Calculated properties

- La5Ag2Sb [I4/mcm]: r²SCAN theoretical band gap 0.0 eV
- Fr3H2Cl [P-3m1]: r2SCAN+rVV10 formation energy -0.9 eV/atom
- BaCu₁₂Si₆ [R3̄m]: r²SCAN interband ε2 (0.5 eV) 105, interband ε2 (0.75 eV) 57, interband ε2 (1 eV) 34, interband ε2 (1.25 eV) 23, interband ε2 (1.5 eV) 19, interband ε2 (2 eV) 18
- La3SbS6 [Cmc21], 121Sb Mössbauer spectrum: r2SCAN+rVV10 isomer shift against InSb (Sb) -6.66 mm/s, quadrupole coupling (Sb) 4.97 mm/s, field gradient Vzz (Sb) -11.3 ×10²¹ V/m², field gradient's asymmetry (Sb) 0.57
- UIr₂Si₂ [I4/mmm], Ir-193 Mossbauer data: r²SCAN isomer shift against Ir metal (Ir) -0.05 mm/s
- GaCrS3 [Pnma]: r²SCAN net magnetic moment 0.0 μB/atom
- Rh5Pt6Zn [Immm]: r²SCAN mean Bader charge (Rh) 0.17 e, mean Bader charge (Pt) -0.26 e, mean Bader charge (Zn) 0.72 e
- NiPd₄Zn [P4/mmm]: r²SCAN field gradient Vzz (Ni) 1.93 ×10²¹ V/m², field gradient's asymmetry (Ni) 0.00, quadrupole coupling size (Ni) 7.57 MHz, highest NQR line (Ni) 3.79 MHz, field gradient Vzz (Zn) -1.45 ×10²¹ V/m², field gradient's asymmetry (Zn) 0.00
- LaNb₂Al₄ [I4/mmm]: r²SCAN elastic constant (C11) 196 GPa, elastic constant (C12) 73.8 GPa, elastic constant (C13) 65.5 GPa, elastic constant (C33) 151 GPa, elastic constant (C44) 43.9 GPa, elastic constant (C66) 95.4 GPa
- Ca₄Pt₂N [I4/mmm]: r²SCAN electrons per atom (filled shells, Pt 5d) 9.6, band centre from the Fermi level (filled shells, Pt 5d) -2.58 eV, electrons per atom (filled shells, N 2p) 4.8, band centre from the Fermi level (filled shells, N 2p) -2.00 eV
- C₇H₅ClN₂O₃ [P2₁/c]: r2SCAN+rVV10 electrons per atom (filled shells, N 2p) 3.0, band centre from the valence band top (filled shells, N 2p) -5.79 eV, electrons per atom (filled shells, Cl 3p) 5.0, band centre from the valence band top (filled shells, Cl 3p) -2.70 eV
- URuH₅ [Immm]: r²SCAN mean Bader basin volume (U) 18.6 Å³, mean Bader basin volume (Ru) 15.9 Å³, mean Bader basin volume (H) 5.3 Å³
- FeIr₅ [P2/m]: r²SCAN elastic constant (C46) 43.4 GPa
- Sr2PtP2 [C2/m]: r²SCAN mean interband ε2 from 800 to 2500 nm 8.2
- Sr₃CaU₂N₆ [C2/m]: r2SCAN shifted to the HSE06 gap refractive index at long wavelengths 2.45, electronic permittivity 6.02, refractive index at 589 nm 2.65, birefringence at long wavelengths 0.172, birefringence at 589 nm 0.132, onset of direct absorption at 1 per μm 2.02 eV
- C₄H₁₄N₁₂O₂ [P2₁/c]: r2SCAN+rVV10 formation energy -0.1 eV/atom
- YAsO₃ [R3̄]: r2SCAN + SOC valence spin splitting 0.00 meV, valence spin splitting coefficient α 0.00 eV Å, conduction spin splitting 0.00 meV, conduction spin splitting coefficient α 0.00 eV Å
- HfTaNiSi2 [C2/m]: r²SCAN shear modulus 110 GPa, Young's modulus 280 GPa, Poisson ratio 0.27, density 10.7 g/cm³, hydrostatic bulk modulus 202 GPa, universal anisotropy index 0.25
- C₁₂H₂₆N₈O₁₀Pt [P1̄]: r2SCAN+rVV10 volume 9 Å³/atom
- YVRh₂Sb₂ [Pmn2₁]: r²SCAN mean Bader basin volume (Y) 15.2 Å³, mean Bader basin volume (V) 11.8 Å³, mean Bader basin volume (Rh) 21.8 Å³, mean Bader basin volume (Sb) 26.4 Å³
- Rh₃Al [P6₃/mmc]: r²SCAN mean Bader basin volume (Rh) 16.4 Å³, mean Bader basin volume (Al) 5.4 Å³
- Nb₂Co₂Ir [P4/mbm]: r²SCAN states at Fermi level with spin-orbit coupling 0.43 per eV per atom, cohesive energy with spin-orbit coupling 5.93 eV/atom
- TlGeCl₃ [P2₁/m]: r2SCAN + SOC valence spin splitting 0.00 meV, valence spin splitting coefficient α 0.00 eV Å, conduction spin splitting 0.00 meV, conduction spin splitting coefficient α 0.00 eV Å
- Y3TiFe8 [R3m]: r²SCAN log moment slope with log volume 0.82, hydrostatic bulk modulus 111 GPa
- ZrTiSnC [P6₃mc]: r²SCAN mean Bader charge (Zr) 1.55 e, mean Bader charge (Ti) 1.52 e, mean Bader charge (Sn) -0.92 e, mean Bader charge (C) -2.14 e
- NbRh₄Ga₅ [P4/mmm]: r²SCAN interband ε2 (3 eV) 14, interband ε2 (5 eV) 6.0
- Rb₄Mn₃SnCl₁₂ [Im3̄m]: r2SCAN+U+rVV10 formation energy -1.8 eV/atom
- NbC₂H₆SeCl₅ [Cmc2₁]: r2SCAN+rVV10 field gradient Vzz (Se) -37.7 ×10²¹ V/m², field gradient's asymmetry (Se) 0.61
- LaBiS₃ [P2₁/c]: r2SCAN+rVV10 mean Bader basin volume (La) 21.6 Å³, mean Bader basin volume (Bi) 23.4 Å³, mean Bader basin volume (S) 28.3 Å³
- Hg(NO₃)I (mercury(II) iodide nitrate) [Pnma]: r2SCAN+rVV10 hole density of states mass 9.9 m_e, effective density of valence states at 300 K 7.8e+20 per cm³, distance to the next valence band 0.00 eV
- HfSnS2 [R-3m]: r²SCAN colour CIELAB (L*) 74, colour CIELAB (a*) -1, colour CIELAB (b*) 18, colour CIELAB (C*) 19
- Mg₂Ni₃Ir [R3̄m]: r²SCAN elastic constant (C11) 249 GPa, elastic constant (C12) 86.8 GPa, elastic constant (C13) 107 GPa, elastic constant (C33) 287 GPa, elastic constant (C44) 72.3 GPa, elastic constant (C14) 17.3 GPa